DFT results

[DFT (LDA)] AsBiGa2 in R3m, #160: cell parameter a = 4.189 Å, lattice constant c = 20.70 Å, density = 6.703 g/cm³, mean nearest-neighbor separation = 2.503 Å, shortest interatomic distance = 2.426 Å
[SevenNet-0 (machine-learned potential)] N5Sc4Y in I4/m, #87: mean atomic volume = 12.2 Å^3/atom
[HSE06@PBE] (11-20)-oriented MgS2Se2Zn3 surface in P3m1, #156, d_slab = 5.9 Å: theoretical bandgap energy = 3.56 eV
[SCAN] Rb2CaSnCl5Br in Amm2 (remark: doubtful: it includes the strain energy of another functional's geometry): formation energy = -2.01 eV per atom
[PBE+D3(BJ)] GeSbScSe4 in R3m, #160, freestanding sheet, 1L (remark: doubtful): EA = 4.83 eV
[DFT (LDA)] NiGe, (100) film, about 8 Å thick, with Al for the outermost Ge: vacuum work function = 4.40 eV
[DFT-PBEsol] BiSbSeTe2, freestanding sheet (remark: doubtful): EA = 4.47 eV
[DFT (LDA)] Y2ScAlN4 in R-3m, O substituting for N (next to 3 Al and 3 Y), 1 in 16: cell parameter a = 3.216 Å, lattice constant c = 31.32 Å, ⟨d⟩ from the doped site to its 6 NNs = 2.307 Å, change in average atomic volume = -0.314 %
[DFT (LDA)] 1T-FeI2, neutral hydrogen interstitial defect, iron-rich, 27 atoms/cell (remark: doubtful: it includes the strain energy of another functional's geometry): defect formation enthalpy ΔHf = 0.34 eV
[DFT-r2SCAN] MgZnO2 in R3m, (11-20) surface, 9.7 Å film: mean nearest-neighbor separation = 1.923 Å, vertical distance between the film's topmost and bottommost nuclei = 8.084 Å, shortest interatomic distance = 1.851 Å
[DFT-PBEsol] (100)-oriented MoNiPt surface in Imm2, #44, d_slab = 6.7 Å: DOS within ~0.2 eV of EF = 1.111 states/eV per atom
[DFT-PBEsol] (10-10)-oriented delta-AuSn surface, d_slab = 15.0 Å: mean nearest-neighbor separation = 2.791 Å, vertical distance between the film's topmost and bottommost nuclei = 13.40 Å, shortest interatomic distance = 2.750 Å
[r²SCAN+SOC] WGeSi in I4mm, Sb substituting for Ge, 1 in 9 (remark: doubtful: it includes the strain energy of another functional's geometry): ΔE_sub = 1.68 eV
[PW91] (001)-oriented rutile O2Ti surface in P42/mnm, #136, d_slab = 7.4 Å: EA = 4.27 eV [measured: O2Ti (rutile, P42/mnm): electron affinity = 4 eV]
[PET-OMat-S (machine-learned potential)] AlBCu2Se4 in I-4, #82: Voigt–Reuss–Hill shear modulus = 36.09 GPa, Young's modulus E in the Hill approximation = 93.15 GPa, highest Gamma-point phonon wavenumber of the calculated cell = 524.3 cm⁻¹, formation energy referenced to the I-42d phases of CuBSe2 and CuAlSe2 = 14.76 meV atom⁻¹, ν_VRH = 0.290, isotropic aggregate VP = 4.909 km/s
[PET-OMat-S (machine-learned potential)] CHf2N2Ti in P3m1, #156, selenium incorporated on the carbon sublattice, on 1 of 4 sublattice sites: ΔE_sub = 2.28 eV
[DFT-PBEsol] Ti, (0001) film, about 9 Å thick: vacuum work function = 4.55 eV
[DFT-r2SCAN] (11-20)-oriented hexagonal CdSe surface, d_slab = 4.3 Å: EA = 3.63 eV [measured: CdSe (hexagonal, P63mc): electron affinity = 4.95 eV]
[PBE+D3(BJ)] Ga3In5S3Se5 in P1, #1, neutral missing gallium atom (site 1 of 3), 32-atom simulation cell: average outward breathing displacement of the defect's nearest neighbours = -0.577 Å, largest displacement magnitude among host-lattice atoms = 1.216 Å
[DFT-PBEsol] MoSi2-type CuHf2 in I4/mmm, #139, neutral copper-on-hafnium antisite defect, 27-atom supercell at -1% (001) epitaxial strain: DOS within ~0.4 eV of EF = 0.701 states/eV per atom
[DFT-PBEsol] ordered Ge0.5Si0.5O2 in P21/c, #14: average electronic part of the relative permittivity = 3.882, long-wavelength index of refraction (isotropic average) = 1.970
[rigid-ion Morse (force field)] Ba2O6SnTi in P4mm, #99 (remark: doubtful): mean atomic volume = 13.4 Å^3/atom
[DFT-r2SCAN] MoNbW in P3m1, #156, titanium incorporated on the niobium sublattice, on 1 of 9 sublattice sites: cell parameter a = 4.514 Å, lattice constant c = 2.773 Å, ⟨d⟩ from the doped site to its 8 NNs = 2.771 Å, change in average atomic volume = -0.489 %
[PBE+D3(BJ)] AlGa2In9Se9Te3 in P31m, #157: density = 5.446 g/cm³, mean nearest-neighbor separation = 2.636 Å, cell parameter a = 6.975 Å, lattice constant c = 16.60 Å, average distance d_avg from Ga to the 4 nearest atoms = 2.587 Å, average distance d_avg from Al to the 4 nearest atoms = 2.539 Å
[DFT-r2SCAN] (010)-oriented AsGa2In3P4 surface in Imm2, #44, d_slab = 6.1 Å: EA = 4.82 eV
[DFT-r2SCAN] (100)-oriented Cd4S3Se2Zn surface in Imm2, #44, d_slab = 4.1 Å (remark: doubtful: it includes the strain energy of another functional's geometry): specific surface energy = 0.34 J/m²
[DFT-PBEsol] BaO6SrTi2 in Amm2, #38, nitrogen incorporated on the oxygen sublattice (site 4 of 4), 16.7% N doping: net μ_spin per cell = 1 μ_B
[DFT-PBEsol] Ti8Si7Ge in C2/m, As substituting for Si (site 2 of 5), 1 in 14: cell parameter a = 8.618 Å, unit cell dimension b = 7.201 Å, lattice constant c = 7.500 Å, ⟨d⟩ from the doped site to its 12 NNs = 2.801 Å, change in average atomic volume = 1.506 %
[DFT (LDA)] CdMg2O4Zn in P1, #1, neutral missing zinc atom (site 1 of 2), 32-atom simulation cell: net μ_spin per cell = 2 μ_B, max. atomic spin moment ms = 0.512 μ_B
[rev-vdW-DF2] BiGe2S5Sb in R3m, #160: cell parameter a = 3.868 Å, lattice constant c = 48.88 Å
[DFT-r2SCAN] Al in Fm-3m, (111) surface, 18.7 Å film: DOS within ~0.2 eV of EF = 0.374 states/eV per atom
[PBE+D3(BJ)] Se4SnV in P2/m, #10, freestanding sheet, 1L: cleaving energy = 0.47 J/m²